Calculated properties

With B1WC, we obtain for Mo$_\text{Si}$ in HP3-silicon(IV) sulfide (1/8 substitution) a calculated widest gap near the Fermi level of 1.431 eV and a calculated gap between filled and empty levels of 1.258 eV. With HSE06+D3(BJ), we obtain for Ta$_\text{Ni}$ in CdI2-type nickel(IV) oxide (1/9 substitution) (remark: doubtful: a missing or small moment may come from starting with too little spin, or none) a calculated gap between filled and empty levels of 0.000 eV. With PBEsol+DMFT, we obtain for a neutral Ga vacancy (5-fold site) in CaPtPdGa2 in P4/nmm (30-atom cell) a largest lasting moment of a d shell in the paramagnet of 0.022 μB and a largest instantaneous moment of a d shell of 0.687 μB. With r2SCAN, we obtain for Ru2CoCu2Al5 in P4mm a density of states within about 0.4 eV of the Fermi level of 0.385 states/eV per atom, a spin polarisation near the Fermi level of 0.41 % and a largest spin moment on one atom of 0.673 μB. Calculations on Cd$_5$ZnS$_3$Se$_3$ in No. 146 with HSE06 yield a calculated widest gap near the Fermi level of 1.762 eV and a calculated gap between filled and empty levels of 1.762 eV. With HISS, we obtain for TiMoNi$_2$Al$_4$ in No. 25 a density of states within about 0.4 eV of the Fermi level of 0.389 states/eV per atom. With HSE06+D3(BJ), we obtain for Br$_\text{F}$ in PtS$_4$F in No. 2 (1/4 substitution) a calculated widest gap near the Fermi level of 2.522 eV and a calculated gap between filled and empty levels of 2.522 eV. Calculations on V$_\text{W}^{×}$ (site 1 of 3) in TaW$_5$Mo$_2$ in No. 55 (32-atom supercell, elemental reference states) with r2SCAN (remark: doubtful) yield a formation energy of 4.23 eV.